Computed values

At the ωB97M-V/SMD//B3LYP-D4 with no outer waters level, the aqueous [Ga(HO2)(H2O)5]²⁺ ion (octahedral, singlet, ligand bound by 1 O, protonated at O; ligand, in any protonation state: peroxide) shows a Ga–O(ligand) Wiberg bond index of 0.58, a WBI_min(Ga–OH2) of 0.36 and a max Wiberg BO for Ga–aqua bonds of 0.39.